IrSi (space group Pnma), Rh diffusion by exchange with a vacancy, starting from Rh on Si's site and a vacancy of Si, whose lowest pair has Rh moved to Ir's site, axes b < a < c
functional: RPBE on r²SCAN geometries
remark: not checked against measurements; an upper bound; activation energies built on it missed their lab check
E$_m$ along [010]: 0.77 eV
upper bound on the migration barrier for three-dimensional diffusion: 1.86 eV
highest saddle-point energy for solute jumps, relative to the most stable solute–vacancy pair: 0.23 eV